{"compound": "O vacancy with one extra F atom near the interface between (001)-oriented bixbyite In2O3 and an amorphous Al2O3 overlayer", "system": "7.3 Å inside the bixbyite In2O3 layer, measured from interface 1", "method": "r²SCAN", "remark": "one site in one model; not checked against measurements", "binding energy (positive if bound) relative to interstitial F 7.2 Å into the bixbyite In2O3 (Fermi level at the VBM of bixbyite In2O3) [eV]": 3.17}